Calculated properties

Q: What does LAK on r2SCAN geometries give for an H atom (neighbours Zn at 1.69 Å (which has 4 O), Zn at 1.71 Å (3 O); nearest O at 2.50 and 2.57 Å) at interstitial H (charge -1; as H on metal; nearest metals Zn at 1.7 Å, Zn at 1.7 Å, Zn at 2.8 Å, Zn at 3.1 Å and Ga at 3.2 Å) in a-GaZnO (Ga:Zn = 1:1) (remark: such values missed their lab check, which had only other elements; a learned potential made the glass; usually not the lowest form at this charge)?
A: The electric quadrupole coupling constant C_Q of the ²H nucleus is 0.043 MHz and the η (EFG) is 0.83.

Task: estimate the transition-state theory on r2SCAN+rVV10 result for one NO molecule in a-SiBCN containing 8 at.% H (Si28B24N54C8H10 cell) (at one cell's bottleneck, in a ring of 8 Si, 3 B and 11 N atoms, centred 1.95 Å from the nearest atom of the undisturbed glass, closest contact O to H 2.00 Å) (remark: not checked against measurements; the glass is a bond-switching model; the search can miss sites where the gas takes an electron or reacts; may hold only below about 10^4 Pa; for the intact gas, which may also react with the glass; uncertain by an order of magnitude or more; a real film may be far more permeable).
Answer: log10 P at 25 °C for that cell (dilute-gas permeability P in mol/(m·s·Pa)) -28.0

Task: estimate the HSE06 hybrid DFT result for the (Li_i + C_Si) complex in low quartz (SiO2) (charge 0, spin 1/2, about C1 symmetry, nucleus: O with 1 C at 1.40 Å, 1 Si at 1.66 Å and 1 Li at 1.98 Å, 1.4 Å from the atom with the most spin).
Answer: spin-up minus spin-down p occupation in the atom's PAW sphere 0.048 electrons

Task: estimate the r2SCAN+rVV10 result for rutile TiO2 with 2 Y for Ti and 1 O vacancy in 12 formula units (lowest arrangement found, stress-free, space group P1, the ideal rutile cell's axes a ≤ b) (remark: this method missed its lab check; the rutile cell can't hold a distortion that may lower it; functionals disagree on whether it's polar; the soft mode is very sensitive to the pseudopotentials; the cell is polar, so this may be a frozen ferroelectric's response; undoped rutile TiO2 comes out much too soft).
Answer: c-axis soft-mode contribution normalized to the c-axis ionic dielectric constant 0.14

Q: What does a mean-field microkinetic model on r2SCAN+rVV10//rev-vdW-DF2 (worse than guessing on published processes) give for thermal ALD of Ru on the Ru(10-11) surface from cyclopentadienyl ethyl(dicarbonyl)ruthenium and N2H4 (doses: 10 Pa for 2 s then 100 Pa for 10 s, with 5 s purges) (remark: this model missed its lab check; the model has no sink for the precursor's carbon, so any that stays limits growth)?
A: The minimum temperature of the ALD window, scanned from 50 to 400 °C is 400 °C.

Task: estimate the r2SCAN meta-GGA result for the (V_C + Ge_Si) complex in 4H-SiC (4H polytype, charge 0, on the C site with 4 Si at 1.89 Å and the Si site with 4 C at 1.89 to 1.90 Å, atom: C with 3 Si at 1.87 to 1.90 Å and 1 Ge at 2.10 Å, 2.1 Å from the defect) (remark: the vacancy's electrons may be shared out unevenly).
Answer: net Bader charge on C in the ground state -2.40 e and change in C Bader charge relative to the perfect crystal 0.37 e

Task: estimate the PBEsol on HSE06 geometries result for the (Li_i + C_O) complex in β-Ga2O3 (charge 0, spin 1/2, on the O site with 4 Ga at a mean 2.01 Å, about C1 symmetry, nucleus: Ga with 3 O at 1.82 to 1.94 Å, 1 C at 1.92 Å and 1 Li at 2.33 Å, 1.92 Å from the atom with the most spin) (remark: this charge is never the stable one; the sign means little, as η is near 1).
Answer: C_Q(⁶⁹Ga) 36.5 MHz

Task: estimate the r2SCAN+rVV10 result for substitutional Y on the Mo site with an adjacent H adatom in freestanding single-layer 2H-MoS2 (remark: the same atoms are lower as another defect; not checked against measurements).
Answer: complex binding energy for neutral pair from neutral constituents (> 0 is attractive) 1.50 eV

Task: estimate the r2SCAN+rVV10//rev-vdW-DF2 result for CH3CCH(ads) on NiAl(100) with Al termination (remark: the same calculation in rev-vdW-DF2 missed its lab check on binding energies).
Answer: harmonic ΔG_ads at 200 °C, 10 Pa -1.65 eV, harmonic ΔG_ads at 300 °C, 10 Pa -1.38 eV and harmonic ΔG_ads at 400 °C, 10 Pa -1.11 eV

Q: What does r2SCAN meta-GGA give for an O atom (bonded to 3 In and 1 Zn; 3.53 Å from the defect) at interstitial H (charge +1; as a hydroxyl; nearest metals Zn at 2.4 Å, Zn at 2.4 Å, Zn at 2.7 Å, In at 2.8 Å and Ga at 2.9 Å) in amorphous InGaZnO4 of low density (5.24 g/cm³) (remark: such values missed their lab check; a learned potential made the glass; includes a lasting rearrangement of the glass)?
A: The ¹⁷O C_Q is -2.99 MHz and the η (EFG) is 0.27.

Task: estimate the HSE06-D3(BJ)//r2SCAN+rVV10 with a ωB97M-V cluster correction result for the etch step (*N)2(*NH)SiCl + HCl(g) → (*N)(*NH)SiCl2 + *NH (HCl breaking the Si-N back bond (to *N)) on (0001) face of beta-Si3N4 bearing 6.0 chlorine atoms and 6.0 NH groups per square nanometer (simulation box with 1.50 nm² in-plane area) (remark: not checked against measurements; the product is barely a minimum).
Answer: E_rxn (product minus isolated reactants) 2.59 eV

Task: estimate the r2SCAN meta-GGA result for the (Mg_Ga + F_N) complex in GaN (charge state -1) (remark: such values missed their lab check).
Answer: initial-state N 1s BE shift vs. pristine bulk (one atom, 2.5 Å from defect center) -1.30 eV, initial-state N 1s BE shift vs. pristine bulk (one atom, 2.7 Å from defect center) -1.04 eV, initial-state N 1s BE shift vs. pristine bulk (one atom, 2.8 Å from defect center) -0.98 eV, initial-state N 1s BE shift vs. pristine bulk (one atom, 2.9 Å from defect center) -0.41 eV, initial-state N 1s BE shift vs. pristine bulk (one atom, 3.0 Å from defect center) -0.38 eV and initial-state N 1s BE shift vs. pristine bulk (one atom, 3.4 Å from defect center) -0.33 eV

Q: What does r2SCAN meta-GGA give for cleavage on the (010) plane of HfO2 (space group Pca21) (polar orthorhombic structure, axes b < c < a, cut between atomic planes 0.71 Å apart, with O outermost on both sides)?
A: The traction at a rigid opening displacement of 0.15 Å is 29.4 GPa, the traction at a rigid opening displacement of 0.3 Å is 42.8 GPa, the traction at a rigid opening displacement of 0.45 Å is 46.7 GPa, the traction at a rigid opening displacement of 0.6 Å is 45.1 GPa, the traction at a rigid opening displacement of 0.8 Å is 39.0 GPa and the traction at a rigid opening displacement of 1.05 Å is 29.5 GPa.

Task: estimate the rev-vdW-DF2 result for the reaction Al(CH3)3* → Al(CH3)2* + CH3* on Al-terminated Al3Ta(110) whose surface already holds 8.6 CH3 per nm² (slab area 1.4 × 10⁻¹⁴ cm² per cell) (remark: the layer has a lower arrangement that the search missed; the surface itself rearranges; the layer rearranges into a lower form than its reference).
Answer: r(Al···C) of the scissile bond in the transition structure 2.32 Å, TS imaginary mode frequency with a frozen slab (absolute value) 82 cm-1 and ZPE correction to the forward barrier 0.02 eV

Task: estimate the transition-state theory with Eckart tunneling on ωB97M-V//ωB97X-D3(BJ) (ωB97X-V for some structures) result for the gas-phase ligand exchange MoF6 + In(CH3)3 → Mo(CH3)F5 + In(CH3)2F (remark: not checked against measurements; the pair may be trapped as a complex).
Answer: common logarithm of the high-pressure limiting rate coefficient in cm³ molecule⁻¹ s⁻¹ at 100 °C -20.5, common logarithm of the high-pressure limiting rate coefficient in cm³ molecule⁻¹ s⁻¹ at 200 °C -19.5, common logarithm of the high-pressure limiting rate coefficient in cm³ molecule⁻¹ s⁻¹ at 300 °C -18.7 and common logarithm of the high-pressure limiting rate coefficient in cm³ molecule⁻¹ s⁻¹ at 400 °C -18.2

Q: What does r2SCAN + T-matrix and Boltzmann transport give for interstitial Ti in cubic BAs (space group F-43m) (charge +1, 3 unpaired electrons, no free-carrier scattering, 1e20 defects/cm³) (remark: this method missed its lab check on dopants that give free carriers; leaves out scattering by the defect's spin or reorientation)?
A: The lattice contribution to the thermal conductivity at 200 K is 188 W/mK, the lattice contribution to the thermal conductivity at 400 K is 102 W/mK and the lattice contribution to the thermal conductivity at 600 K is 77.8 W/mK.

Q: What does binary-encounter-Bethe (BEB) theory on Hartree-Fock orbitals with an ωB97M-V threshold give for gaseous MoCp(allyl) (name: (allyl)(cyclopentadienyl)molybdenum) (remark: not checked against measurements; a ground state's spin is unsure)?
A: The Maxwellian electron-impact ionization rate coefficient at T_e = 2 eV is 1.7e-15 m³/s.

Q: What does RPBE//r2SCAN+rVV10 give for the ligand transfer F* + HI → I* + HF, which hands I to a top La atom (originally bonded to 9 F) on LaF3(0001) (periodic surface cell, 1.33 nm² in area) (remark: not checked against measurements; other bonds change too)?
A: The reactant adsorption energy before reaction (negative means binding) is 0.20 eV, the ΔE (separated reactants → separated products) is 0.17 eV, the energy of the adsorbed product state with respect to the separated reactants is -0.01 eV and the E_des(product) is 0.19 eV.

Q: What does CCSD(T)//ωB97X-D3(BJ) give for the gas-phase conversion of B(CH3)3 to B(CH3)2(OCH3) via protonolysis by CH3OH with release of CH4 (remark: the same calculation in ωB97M-V missed its lab check on activation energies)?
A: The Δ‡H at 298 K (singlet PES, referenced to separated reactants) is 78.7 kJ/mol.

Task: estimate the harmonic transition-state theory on RPBE//rev-vdW-DF2 result for the reaction Cu(Me-amd)* → Cu(CH3NC(CH3)NCH2)* + H* on Al-terminated θ-CuAl2(001) precovered with 6.2 C2H5 per nm² (1.46 nm² cell, Me-amd: N,N'-dimethylacetamidinate) (remark: the surface itself rearranges; the layer rearranges into a higher form than its reference, and a lower one may exist; the layer has a lower arrangement that the search missed; may be too fast, as any rise to the separated fragments isn't counted; the reactant is unbound in this method, so this means little).
Answer: base-10 logarithm of the forward reaction rate constant in s⁻¹ at 200 °C -3.4, base-10 logarithm of the forward reaction rate constant in s⁻¹ at 300 °C -0.6 and base-10 logarithm of the forward reaction rate constant in s⁻¹ at 400 °C 1.4

Q: What does DFT (PBEsol) give for NiSi2 (space group Fm-3m) (fluorite-type structure, in tension along [110], other stresses relaxed)?
A: The true stress σ at a tensile strain of 15% is 18.0 GPa.

Q: What does r2SCAN+rVV10 give for the band of the rock of CH3 bonded to N (the 3rd highest in wavenumber of 3 such; 2 modes per cell) at the reacting site before the step O-H* + O-SiMe2(NMe2)* → (O)2SiMe2* + HNMe2 (earlier: SiMe2(NMe2)2 binds at O-H and loses NMe2 as HNMe2) on hydroxylated α-Al2O3(0001), with 15.3 bridging OH per nm² (1.4 nm² cell) (remark: not checked against measurements)?
A: The infrared band strength per cell for out-of-plane polarisation is 0.0 km/mol.

Q: What does ωB97M-V/C-PCM//B3LYP-D4 give for the reaction of OH⁻ with the SiGe oxide model cluster Ge(OH)F2-OSiH3 in water that breaks the Ge–O bond (associative attack at 1 molar etchant, with 3 more water molecules included explicitly) (remark: this method missed its lab check)?
A: The ΔG(separated reactants → reactant complex) at 25 °C is -34.2 kJ/mol, the Gibbs free energy of the first transition state (Ge-O bond formation) relative to the separated reactants at 25 °C is -26.5 kJ/mol, the ΔG for forming the first intermediate, an adduct, from the separate reactants at 25 °C is -33.7 kJ/mol, the G_rel of the 2nd TS (2 H transfers, T = 25 °C, zero at isolated reactants) is -29.4 kJ/mol, the relative Gibbs energy of the adduct INT2 (25 °C, separated reactants as zero) is -105.3 kJ/mol and the Gibbs free energy of TS3 (Ge-O bond formation) relative to the separated reactants at 25 °C is -79.5 kJ/mol.

Q: What does RPBE//rev-vdW-DF2 give for COOH* → CO2* + H* on the Al-terminated Ni2Al3(10-11) surface (remark: not checked against measurements)?
A: The reaction energy relative to isolated adsorbed species, without coadsorbate interactions is -0.69 eV.

Task: estimate the HSE06 hybrid DFT result for m-phase HfO2 (P21/c) containing yttrium at 9.38% and vanadium at 9.38% of all cations (stress-free, Hf26Y3V3O64 SQS supercell, one configuration) (remark: not checked against measurements).
Answer: theoretical band gap E_g (counting any defect levels) 3.58 eV

Q: What does r2SCAN meta-GGA give for cation-deficient wurtzite Zn0.67Mg0.33O with 4.17% of cation sites vacant to compensate Sn on 4.17% of cation sites (0 GPa, one Zn28Mg16Sn2O48 quasirandom supercell, spatially uniform +P to −P switching through P6_3/mmc) (remark: not checked against measurements)?
A: The polarization switching barrier is 21.8 meV per formula unit, the relative energy of the reversed state (initial state = 0, dopants not redistributed) is -4.3 meV per formula unit and the P_sp (half the switching charge along c) is 69.6 μC/cm2.

Task: estimate the HSE06 hybrid DFT result for F on O's site next to Y on Ge's site in alpha-quartz GeO2 (space group P3121) (charge +1, spin 1/2, about C1 symmetry, nucleus: O with 1 Ge at 1.80 Å and 1 Y at 2.63 Å, with the most spin).
Answer: spin-up minus spin-down p occupation in the atom's PAW sphere 0.736 electrons

Task: estimate the harmonic transition-state theory on RPBE//rev-vdW-DF2 result for the reaction SiH2Cl2* → SiH2Cl* + Cl* on Ni-terminated δ-Ni2Si(100) (axes b < a < c) precovered with 13.4 Si per nm² (1.05 nm² cell) (remark: the surface itself rearranges; the reactant is unbound in this method, so this means little).
Answer: base-10 logarithm of the forward reaction rate constant in s⁻¹ at 200 °C 7.5, base-10 logarithm of the forward reaction rate constant in s⁻¹ at 300 °C 8.3 and base-10 logarithm of the forward reaction rate constant in s⁻¹ at 400 °C 8.8

Task: estimate the B3LYP-D4/C-PCM result for the first transition state in the aqueous oxidation of the Si-Si bond of SiH(OH)-SiH2 in the ring SiH(OH)(SiH2)5 (a cluster model of amorphous silicon) by peracetic acid (3 further explicit waters, etchant at 1 mol/L, multistep oxidation; at this point: Si-O forms and 2 H transfers).
Answer: length of the Si–Si bond to the leaving group 2.375 Å, abs(ν_imag) 571 cm-1, Si···O distance for the bond being formed 2.016 Å and ∠(incoming group···central atom–leaving group) 80 deg

Task: estimate the ωB97M-V/SMD//B3LYP-D4 result for the aqueous cleavage of the Ge-O bond of Ge(GeH3)3-OH (a cluster model of germanium) by HF2⁻ (associative attack at 1 molar etchant, with 3 more water molecules included explicitly) (remark: this method missed its lab check; the change with temperature is unreliable).
Answer: Gibbs energy of activation at 80 °C taken as the largest increase from the reactants or any preceding minimum 50.7 kJ/mol and common logarithm of the transition-state theory (TST) rate per bond per second in 1 molar etchant at 80 °C 5.4

Task: estimate the rev-vdW-DF2 result for an ordered monolayer of the phosphonic acid C12H27O3P (R-PO(OH)2 → RPO3H* + H*, R = dodecyl, H* on a surface anion) on rutile SnO2, clean (110) surface (packing density 4.66 molecules/nm², 2 per supercell) (remark: not checked against measurements; sensitive to the slab's thickness; not every molecule is bonded to the surface).
Answer: ΔE_rxn per molecule (vs uncoated surface + gas, negative if favourable) -3.45 eV and area-normalised energy of reaction between the uncoated substrate and the vapour (negative when exothermic) -16.1 eV/nm²

Task: estimate the HSE06 on r2SCAN geometries result for an O atom (bonded to 3 Ga; 2.89 Å from the defect) at an O vacancy (charge 0; the missing O was bonded to 1 In and 2 Ga; nearest metals Ga at 1.4 Å, In at 2.0 Å, Ga at 2.7 Å, Ga at 2.9 Å and Ga at 3.3 Å) in amorphous In-Ga oxide (In:Ga = 1:5) (remark: such values missed their lab check; a learned potential made the glass).
Answer: ¹⁷O C_Q 5.71 MHz